{"formula": "V4Mo", "sg": "R-3m", "case": "at 12 GPa", "xc": "r2SCAN+SOC", "volume per atom [A^3/atom]": 13.0}